First-principles data

vapor-phase ligand metathesis of In(CH3)3 with SnCl4 giving In(CH3)2Cl and Sn(CH3)Cl3; PW6B95-D3(BJ)//ωB97X-D3(BJ) (remark: not checked against measurements); enthalpy of activation at 298 K (singlet pathway, from separated reactants): 4.2 kJ mol⁻¹
TS2 of Si-N bond scission in the Si(NH2)3-NH2 cluster (silicon nitride model) under aqueous acid hydrolysis by H3O⁺, 4 further explicit waters, etchant at 1 mol/L, associative path; at this point: H transfer; B3LYP-D4/C-PCM; Si–N_LG distance (LG: leaving group): 1.722 Å; absolute value of the imaginary frequency: 575 cm^-1
Ta-containing symmetric tilt CSL boundary Σ13 (431)[-111] in fcc-Cu, occupying Cu lattice sites, 3.07 solutes per nm²; PBEsol + Landauer transport (remark: the same calculation in r2SCAN missed its lab check on pure metals' clean boundaries; may not be converged); additional specific resistance due to the solute: 0.515 fΩ m²; ASR (area-specific resistance): 0.656 fΩ m²; ⟨R⟩, average electron reflection probability: 43.1 %; Landauer–Büttiker conductance per unit area: 0.6576 ×10¹⁵ S/m²
alpha-quartz SiO2 (P3221), Ge on Si's site next to Sn on Si's site, charge -1, spin 1/2, about C1 symmetry, nucleus: O with 1 Si at 1.61 Å and 1 Ge at 1.75 Å, 3.33 Å from the atom with the most spin; r²SCAN on HSE06 geometries (remark: a lower, rearranged state exists; in a test radical the isotropic part was over 25% off the all-electron value); a_iso(¹⁷O): -39.7 MHz; uniaxial hyperfine constant b of the oxygen-17 nucleus (A∥ = a + 2b): -2.16 MHz